DFT results

Pd₇Ge (space group #225), neutral V_Ge, Pd-rich case, periodic cell with 32 atoms
functional: SevenNet-l3i5 (machine-learned potential)
formation energy E_f: 0.74 eV

Sr3HfAl2O9 (space group P-3m1), neutral Sr vacancy (site 2 of 2), 45-atom cell, from the pure elements
functional: r2SCAN
formation energy E_f: 9.90 eV

Hf₈C₄N₃ (space group #12), neutral Oᵢ, cell size N_atoms = 30
functional: optB86b-vdW
average DOS within approximately ±0.4 eV of the Fermi level: 0.240 states/eV per atom

TiVC (space group #109)
functional: PET-OMat-S (machine-learned potential)
K0: 160 GPa

Co₃Ru₃Ni₂Cu₆ (space group #38)
functional: N12
calculated band gap Eg: 0.00 eV

KAgReBr₅Cl (space group #1)
functional: r2SCAN
density: 4.391 g/cm³
mean NN distance: 2.581 Å
cell parameter a: 6.825 Å
b lattice parameter: 6.953 Å
c lattice constant: 6.973 Å
mean nearest-neighbor distance dNN(Cl): 2.364 Å

In₂SiS₃ (space group #2), two-dimensional crystal, 2L
functional: rVV10
mean NN distance: 2.400 Å
separation of the outermost nuclei along the surface normal: 10.18 Å
mean spacing of neighbouring layers: 5.909 Å

Ca₂Pd₂Ga (space group #15), (100) facet, thickness t = 14.3 Å
functional: r2SCAN
work function φ: 3.16 eV

HfNbS₂Te₂ (space group #10)
functional: rVV10
heat of formation: -0.98 eV atom⁻¹

W₃Au (space group #225)
functional: PBEsol
cell volume per atom: 16.1 Å³ per atom

beta-Si₃N₄ (space group #176), Mn_Si, 1 out of 18
functional: BEEF-vdW
calculated energy separation between the highest filled and lowest empty states: 0.147 eV

Mo₂Ru₃Si₃Ge₂ (space group #10), neutral V_Ru (next to 2 Ge, 2 Mo, 4 Ru and 6 Si), 30-site supercell, all Δμ = 0 relative to the elemental phases
functional: vdW-DF-cx
remark: doubtful: it includes the strain energy of another functional's geometry
formation energy E_f: 1.91 eV

Ru₂RhCoAl₄ (space group #160), (112̄0) facet, thickness t = 4.2 Å
functional: PBEsol
mean NN distance: 2.481 Å
film thickness measured between the outermost atomic centers: 2.805 Å
minimum interatomic distance: 2.395 Å

BaAg₂Ge₂ (space group #139)
functional: HSEsol
average DOS within approximately ±0.4 eV of the Fermi level: 0.305 states/eV per atom

InSn₂Sb (space group #122)
functional: PBEsol
cell volume per atom: 34.9 Å³ per atom

Cd₂HgZn₂S₅ (space group #8), (010) facet, thickness t = 6.0 Å
functional: r2SCAN+D3(BJ)-ATM
surface energy per unit area: 0.56 J/m2

Bi₃SbAsSe₂ (space group #2)
functional: PBEsol
average DOS within approximately ±0.4 eV of the Fermi level: 0.329 states/eV per atom
Bi₃Sb₂Se₂–Bi₃As₂Se₂ mixing energy (C2/m endmembers as reference): 5.625 meV/atom

ZrSn₃O₈ (space group #121)
functional: r2SCAN
heat of formation: -2.20 eV atom⁻¹

HfCo4Ag (space group F-43m), Al substituting for Co, 1 in 16
functional: r2SCAN
substitution energy E_sub: -0.76 eV

BaCaPt₂Ga₂ (space group #164)
functional: r2SCAN
cell volume per atom: 23.5 Å³ per atom

Mn2Zn5, (001) film, about 10 Å thick ({11-23} on the underlying hexagonal axes), with Cr for the outermost Mn
functional: PBEsol+DMFT
largest long-lived d-shell local moment in the paramagnetic state: 4.482 μ_B
maximum short-time (τ = 0) d-shell moment: 4.540 μ_B

Ag₂Al (space group #8)
functional: LDA
average DOS within approximately ±0.2 eV of the Fermi level: 0.255 states/eV per atom

YHfCu4 (space group P4/mmm), (110) surface, 9.4 Å film
functional: SG4
average DOS within approximately ±0.2 eV of the Fermi level: 0.632 states/eV per atom

Y₂MnPt₃Si₄ (space group #115)
functional: mBEEF
average DOS within approximately ±0.4 eV of the Fermi level: 0.496 states/eV per atom